| formula | space group | functional | modulus of rigidity [GPa] | E [GPa] |
|---|---|---|---|---|
| Ruddlesden–Popper Cs$_{2}$SnI$_{2}$Cl$_{2}$ | - | r²SCAN+rVV10 | 7 | 18 |
| Fe$_{4}$B$_{6}$O$_{13}$ | I$\bar{4}$2m | r²SCAN+U | 76 | 202 |
| Ti2RuIr2GeSi | Cc | r2SCAN | 107 | 276 |
| CeBiHf$_{6}$Si$_{8}$O$_{32}$ | I$\bar{4}$ | r2SCAN | 97 | 253 |
| Ti14Ge3N12 | P-6m2 | r2SCAN | 152 | 377 |
| MnFeCo$_{2}$ | P4/mmm | r2SCAN | 124 | 310 |
| ThSi (thorium monosilicide) | Cmcm | r²SCAN+rVV10 | 37 | 100 |
| HfTaNbC$_{3}$ | Imm2 | PBEsol | 218 | 528 |
| Y8Bi7Te9 | Pmm2 | r²SCAN+rVV10 | 34 | 86 |
| Nb$_{5}$In$_{2}$Te$_{2}$ | I4/mmm | PBEsol | 30 | 79 |
| Zr$_{5}$O$_{4}$ | I4/m | r2SCAN | 75 | 199 |
| Sc$_{6}$In$_{2}$N$_{5}$ | P6$_{3}$/mmc | r²SCAN+rVV10 | 87 | 219 |
| Ni5Ge2Bi | P63/mmc | r²SCAN+rVV10 | 50 | 135 |
| Mg$_{12}$SbTe$_{10}$I | Pmm2 | r²SCAN+rVV10 | 13 | 34 |
| Sc$_{2}$Te$_{3}$ (scandium(III) telluride) | R$\bar{3}$m | r²SCAN+D4 | 18 | 45 |
| CuIn$_{2}$Al$_{2}$F$_{15}$ | R$\bar{3}$c | r²SCAN+rVV10 | 42 | 98 |
| AlSi2C2N | Pmn21 | r2SCAN | 172 | 410 |
| Ta$_{5}$Mo$_{10}$ZnGe$_{5}$C$_{12}$ | P31m | r2SCAN | 116 | 300 |
| Li$_{3}$SrMnN$_{3}$ | R$\bar{3}$ | r2SCAN | 65 | 155 |
| GaCl$_{3}$ (gallium(III) chloride) | R$\bar{3}$ | r²SCAN+rVV10 | 13 | 32 |
| Li$_{6}$Zn$_{3}$Ga$_{2}$WS$_{12}$ | P222 | r2SCAN | 17 | 45 |
| Mg$_{3}$GeS$_{4}$ | Cmmm | r²SCAN+rVV10 | 52 | 129 |
| Ca7Zn4Ge6 | Cmmm | r2SCAN | 36 | 87 |
| Al2CO | I-42d | r2SCAN | 89 | 227 |
| Ti$_{6}$Ta$_{3}$Au$_{4}$C$_{6}$ | R$\bar{3}$m | r2SCAN | 95 | 245 |
| Sr$_{16}$Mn$_{8}$O$_{29}$ | P1 | r²SCAN+U | 68 | 171 |
| MoFe$_{4}$Sb$_{4}$ | I4/m | r2SCAN | 27 | 71 |
| NbMo6S8 | P1 | PBEsol | 43 | 109 |
| Ba$_{4}$ScHfTa$_{2}$O$_{12}$ | R$\bar{3}$m | r2SCAN | 99 | 249 |
| CsSbTe2 | R3m | r²SCAN+rVV10 | 16 | 40 |
| Nd$_{5}$NSe$_{4}$ | P$\bar{1}$ | r2SCAN | 45 | 114 |
| Th3P4-type Th$_{3}$As$_{4}$ | - | r²SCAN+rVV10 | 58 | 146 |